At the r2SCAN+rVV10 with HSE06 band edges level, cubic CoSi2(111) deposited on rhombohedral Bi2GeTe4(0001) (remark: this method failed a lab check: a barrier's change between two metals on one substrate) shows a p-type Schottky barrier of 0.726 eV.

According to DFT (r2SCAN), the amorphous SiO2/HfO2 interface modified by an oxide layer of 75 at.% Li and 25 at.% Lu on a cation basis (remark: a learned potential made the glass) has a gate threshold voltage shift of -0.714 V, a thickness gain of 1.31 Å and an energy relative to the crystalline oxide, normalised per cation of -0.534 eV.

According to hybrid DFT (HSE06), ZnAlAsSe (space group R3m) has a theoretical min. direct gap of 2.42 eV and a theoretical band gap with SOC of 2.31 eV.

At the r2SCAN+rVV10 level, the cubic Ta3Al2C(100)/orthorhombic Rb2PtS2(001) interface shows a minimum atom–atom distance between film and substrate of 2.39 Å and an interface dipole (ID) of 3.64 eV.

According to DFT-PBEsol, rock-salt ZrN (space group Fm-3m) has a magnetic moment of 0.0 μ_B/atom.

At the DFT (r2SCAN) level, Zr5MoZn4 (space group P4/mmm) (partner: Ru(0001), face: (1 1 0)) shows a r²SCAN adhesion energy per unit area on ruthenium (0001) of 4.36 J m-2, a r2SCAN wetting ratio with Ru(0001) of 0.775 and an interfacial energy with Ru(0001) (r2SCAN) of 0.32 J m-2.

According to r2SCAN+rVV10 with HSE06 band edges, cubic Ag(111) deposited on trigonal Ag2BaS2(0001) (remark: this method failed a lab check: a barrier's change between two metals on one substrate) has an n-type Schottky barrier of 0.619 eV and a p-type Schottky barrier of 1.37 eV.

According to r2SCAN+rVV10 with HSE06 band edges, the monoclinic HfSe3(001)/cubic Gd2O3(110) heterojunction (remark: 4f levels left out) has a barrier height for holes going from HfSe3 to Gd2O3 of 0.457 eV and a barrier height for electrons going from Gd2O3 to HfSe3 of -4.11 eV.

According to r2SCAN+rVV10, the cubic Pt(100)/cubic HoHg(100) interface has an ideal work of separation of 5.43 J m-2, a minimum atom–atom distance between film and substrate of 2.54 Å and a contact potential of 2.40 eV.

At the r2SCAN+rVV10 level, P-6m2 WC(10-10) on P63mc CuI(11-20) shows a minimum atom–atom distance between film and substrate of 1.98 Å and an interface dipole (ID) of 0.634 eV.

According to r2SCAN+rVV10, the trigonal PtSe2(0001)/hexagonal Zn(0001) interface has an ideal work of separation of 0.532 J m-2, a minimum atom–atom distance between film and substrate of 2.72 Å and a contact potential of 0.700 eV.

At the r2SCAN+rVV10 level, I41/amd Sn(100) on F-43m AlAs(110) (remark: this method failed a lab check: work of separation) shows an ideal work of separation of 0.792 J m-2.

At the r2SCAN+rVV10 with HSE06 band edges level, the monoclinic Bi2In4S9(001)/cubic AlAs(110) heterojunction shows a barrier height for holes going from Bi2In4S9 to AlAs of -0.741 eV and a barrier height for electrons going from AlAs to Bi2In4S9 of -0.416 eV.

According to r2SCAN+rVV10 with HSE06 band edges, cubic HfN(100) deposited on tetragonal Mg2NF(001) (remark: this method failed a lab check: a barrier's change between two metals on one substrate) has an n-type Schottky barrier of 0.0127 eV and a p-type Schottky barrier of 3.66 eV.

At the r2SCAN+rVV10 level, the orthorhombic WP2(111)/cubic Cu(111) interface, coincidence cell 2 shows an ideal work of separation of 2.61 J m-2, a minimum atom–atom distance between film and substrate of 2.18 Å and a contact potential of -0.378 eV.

According to r2SCAN+rVV10 with HSE06 band edges, the rhombohedral CaCN2(01-12)/hexagonal NaO(10-10) heterojunction has a barrier height for holes going from CaCN2 to NaO of -0.229 eV and a barrier height for electrons going from NaO to CaCN2 of 0.648 eV.

According to r2SCAN+rVV10, Fddd Ag2SO4(011) on P42/mnm SnO2(100) has an ideal work of separation of 0.823 J m-2, a minimum atom–atom distance between film and substrate of 2.12 Å and an interface dipole (ID) of -1.00 eV.

According to a dielectric-dependent hybrid with spin–orbit coupling, the β-(AlxGa1−x)2O3 (x = 0.625)/β-(AlxGa1−x)2O3 (x = 0.125) heterojunction, pseudomorphic on β-Al0.25Ga1.75O3(−201) (remark: this method failed a lab check: barrier for holes) has a barrier height for holes going from β-Al1.25Ga0.75O3 to β-Al0.25Ga1.75O3 of -0.262 eV.

At the r2SCAN+rVV10 level, the trigonal HfS2(0001)/monoclinic Lu2Si2O7(010) interface shows an ideal work of separation of 0.436 J m-2, a minimum atom–atom distance between film and substrate of 2.80 Å and an interface dipole (ID) of -0.0287 eV.

According to r2SCAN+rVV10, the orthorhombic YSi(111)/rhombohedral Ba3V2O8(01-15) interface (remark: this method failed a lab check: work of separation) has an ideal work of separation of 1.20 J m-2.

At the r2SCAN+rVV10 with HSE06 band edges level, the SiO2(101) (P41212)/rhombohedral CaCO3(10-14) heterojunction shows a barrier height for holes going from SiO2 to CaCO3 of -1.69 eV and a barrier height for electrons going from CaCO3 to SiO2 of -1.27 eV.

According to DFT (r2SCAN), the CdZnTe2(110)–NiGe interface has an areal energy density of the interface of 1.11 J m-2.

At the DFT (r2SCAN) level, tetragonal SrMgGe (space group P4/nmm) shows a theoretical energy band gap of 0.0 eV.

According to r2SCAN+rVV10, the cubic Ag(100)/tetragonal Ba2PbO4(001) interface (remark: this method failed a lab check: work of separation) has an ideal work of separation of 0.704 J m-2.

According to r2SCAN+rVV10, the 2D heterostructure CdI2/MoxW1−xTe2 (x = 0.75) has an interlayer binding energy of 12.5 meV/Å^2, a separation between the two sheets of 3.89 Å and an interfacial dipole shift of -0.0528 eV.

At the r2SCAN+rVV10 with HSE06 band edges level, tetragonal SrNb4O6(001) deposited on cubic C(110), coincidence cell 3 (remark: this method failed a lab check: a barrier's change between two metals on one substrate) shows an n-type Schottky barrier of 3.98 eV and a p-type Schottky barrier of 1.33 eV.

At the DFT (r2SCAN) level, monoclinic yttrium pyrogermanate (Y2Ge2O7) (space group P21/c) shows a r²SCAN adhesion energy per unit area on silver (001) of 0.43 J m-2, an interfacial energy with Ag(001) (r2SCAN) of 1.63 J m-2 and a r2SCAN wetting ratio with Ag(001) of 0.21.

At the DFT (r2SCAN) level, the (10-12) surface of C14 VBe2 (space group P63/mmc) shows an E_surf of 3.0 J m-2.

At the r2SCAN+rVV10 level, Ag(111) on a Hf-terminated SrHfO3(101) substrate (remark: this method failed a lab check: a work of adhesion's change between two substrates) shows an ideal work of separation of 0.940 J m-2, an adhesion energy Wad (capped at twice the metal's surface energy) of 0.943 J m-2 and a θc of 104 deg.

According to r2SCAN+rVV10, F-43m ZnSe(110) on I4/mcm BaTe2(112) has an ideal work of separation of 0.500 J m-2, a minimum atom–atom distance between film and substrate of 2.68 Å and an interface dipole (ID) of 0.777 eV.

According to r2SCAN+rVV10, the hexagonal Zr2N2S(0001)/hexagonal WSe2(0001) interface has an ideal work of separation of 0.371 J m-2, a minimum atom–atom distance between film and substrate of 3.18 Å and an interface dipole (ID) of 0.0915 eV.

According to DFT (r2SCAN), the InP(100)–Tb interface has an areal energy density of the interface of -3.36 J m-2.